DD-r2SCAN predicts that a Mo interstitial in monoclinic hafnium oxide (space group No. 14) (N↑ − N↓ equivalent to 2 μB at q = +2 and 1 μB at q = +1, higher-lying local minimum at q = +1) (remark: the host also self-traps holes; such values missed their lab check) has a vertical PL energy, valence band hole captured by the defect at q = +1 of 3.20 eV and a vertical valence-band-to-defect transition energy, initial charge +2 of 5.04 eV.

DD-r2SCAN gives a substitutional Br impurity at the O site in sapphire (alumina) (M_tot = 2 μ_B at q = +3, M_tot = 1 μ_B at q = +2) (remark: one charge is never the lowest (negative U); the spin is unsure; such values missed their lab check) a vertical emission energy for recombination of a conduction band electron with the defect in charge state +3 of 6.74 eV, a vertical excitation energy from the defect level to the CBM, initial charge state +2 of 10.00 eV, a vertical PL energy, valence band hole captured by the defect at q = +2 of 0.15 eV and a vertical valence-band-to-defect transition energy, initial charge +3 of 3.41 eV.

DD-r2SCAN gives a substitutional Pd impurity at the Si site in α-quartz silica (N↑ − N↓ equivalent to 2 μB at q = 0 and 1 μB at q = -1, higher-lying local minimum at q = -1) (remark: the spin is unsure; a lower state was found; such values missed their lab check) a vertical emission energy for recombination of a conduction band electron with the defect in charge state 0 of 5.08 eV, a vertical excitation energy from the defect level to the CBM, initial charge state -1 of 7.53 eV, a vertical PL energy, valence band hole captured by the defect at q = -1 of 3.05 eV and a vertical valence-band-to-defect transition energy, initial charge 0 of 5.50 eV.

r2SCAN predicts that interstitial Re in diamond cubic Si (space group Fd-3m) (net spin 0 μB at charge +1 and 1 μB at charge 0) (remark: such energies were too low in their lab check) has a vertical emission energy for recombination of a conduction band electron with the defect in charge state +1 of 0.26 eV, a vertical excitation energy from the defect level to the CBM, initial charge state 0 of 0.30 eV, a vertical PL energy, valence band hole captured by the defect at q = 0 of 0.47 eV and a vertical valence-band-to-defect transition energy, initial charge +1 of 0.51 eV.

DD-r2SCAN predicts that interstitial W in wurtzite GaN (space group P63mc) (net spin 0 μB at charge +6 and 1 μB at charge +5, in a metastable form at charge +5) (remark: the same atoms are lower as another defect; an unsure charge correction; such values missed their lab check) has a vertical emission energy for recombination of a conduction band electron with the defect in charge state +6 of 2.47 eV and a vertical valence-band-to-defect transition energy, initial charge +6 of 1.22 eV.

DD-r2SCAN predicts that a substitutional Pt impurity at the Si site in 4H-silicon carbide (space group No. 186) (at a hexagonal (h) Si lattice site, total spin moment 1 μB in the +1 charge state and 2 μB in the 0 charge state) (remark: the spin is unsure; such values missed their lab check) has a vertical emission energy for recombination of a conduction band electron with the defect in charge state +1 of 1.93 eV, a vertical excitation energy from the defect level to the CBM, initial charge state 0 of 2.52 eV, a vertical PL energy, valence band hole captured by the defect at q = 0 of 0.98 eV and a vertical valence-band-to-defect transition energy, initial charge +1 of 1.57 eV.

DD-r2SCAN predicts that a N vacancy next to a substitutional Ge impurity at the Si site in beta-silicon nitride (N site type: 3 × Si at mean 1.74 Å, spin polarization 0 μB at q = -1 and 1 μB at q = -2, metastable minimum used for q = -1) (remark: such values missed their lab check) has a vertical emission energy for recombination of a conduction band electron with the defect in charge state -1 of 0.70 eV, a vertical excitation energy from the defect level to the CBM, initial charge state -2 of 2.78 eV, a vertical PL energy, valence band hole captured by the defect at q = -2 of 4.17 eV and a vertical valence-band-to-defect transition energy, initial charge -1 of 6.25 eV.